{"formula": "Ca6TaO8", "sg": "#225", "xc": "DFT-r2SCAN", "absorptive part of the interband relative permittivity at 3 eV": 0.24, "absorptive part of the interband relative permittivity at 5 eV": 0.14}
{"formula": "LaRh2Al3", "sg": "#63", "xc": "DFT-r2SCAN", "width of the energy range where the principal components of Re ε differ in sign [eV]": 0.00, "mean imaginary part of the interband dielectric function from 800 to 2500 nm": 40}
{"formula": "NaAgMn2Cl6", "sg": "#146", "xc": "r2SCAN + SOC", "magnetocrystalline anisotropy energy per unit volume [MJ/m³]": -0.023, "magnetocrystalline anisotropy (MCA) [meV per magnetic atom]": -0.016}
{"formula": "LaCo2B6", "sg": "#71", "xc": "DFT-r2SCAN", "remark": "metallic, and in good metals electrons carry most of the heat", "B/G": 1.43, "longitudinal elastic wave velocity (vl) [km s⁻¹]": 8.31, "transverse acoustic velocity [km s⁻¹]": 5.00, "average speed of sound [km s⁻¹]": 5.53, "Debye temp. [K]": 785, "theoretical minimum κL [W/m-K]": 2.3}
{"formula": "C18H18N4NiO6", "sg": "#2", "xc": "r2SCAN+rVV10", "hole effective mass along [110] [mₑ]": 1.4, "mh* (18° from c*) [mₑ]": 31}
{"formula": "LiFe(AsO4)(OH)", "sg": "#2", "xc": "r2SCAN+U", "elastic modulus c11 [GPa]": 150, "elastic modulus c12 [GPa]": 48.5, "elastic modulus c13 [GPa]": 37.2, "elastic modulus c22 [GPa]": 180, "elastic modulus c23 [GPa]": 60.4, "elastic modulus c33 [GPa]": 133}
{"formula": "Ta3NbV8", "sg": "P3m1", "xc": "DFT-r2SCAN", "N(EF) including spin-orbit coupling [per eV per atom]": 0.81, "E_coh (SOC) [eV per atom]": 5.62}
{"formula": "AgUBr6", "sg": "#5", "xc": "r2SCAN+rVV10", "E_above_hull [meV/atom]": 0.0, "atomisation energy per atom [eV per atom]": 3.44, "calculated density [g/cm3]": 5.45, "ΔEf with SOC [eV per atom]": -1.198}
{"formula": "La6AgAu5", "sg": "#71", "xc": "DFT-r2SCAN", "ρλ product along the least favorable axis [×10⁻¹⁶ Ω m²]": 15.1}
{"formula": "Mg7Al3", "sg": "#12", "xc": "DFT-r2SCAN", "remark": "metallic, and in good metals electrons carry most of the heat", "B/G": 1.70, "longitudinal elastic wave velocity (vl) [km s⁻¹]": 6.62, "transverse acoustic velocity [km s⁻¹]": 3.80, "average speed of sound [km s⁻¹]": 4.22, "Debye temp. [K]": 461, "theoretical minimum κL [W/m-K]": 1.1}
{"formula": "ZnSbF7", "sg": "#74", "xc": "DFT-r2SCAN", "mh* (∥ a) [mₑ]": 1.0, "mh* along b [mₑ]": 3.3, "c-axis hole mass mh,c [mₑ]": 6.7}
{"formula": "SrAg2BiSb", "sg": "#129", "xc": "r2SCAN+rVV10", "calculated fundamental gap including spin–orbit effects [eV]": 0.00}